Simulation summary

monoclinic HfO2 (P21/c), W on Hf's site next to Zr on Hf's site, charge 0, spin 1, about C1 symmetry, nucleus: W with 7 O at 2.02 to 2.20 Å, part of the defect and with the most spin; DD-PBE0 on HSE06 geometries (remark: transition-metal guests' couplings missed their lab check; the orbital term is left out, and may be large; the isotropic part lacks core polarization); dipolar hyperfine constant T(¹⁸³W) (A∥ = A_iso + 2T) 9.84 MHz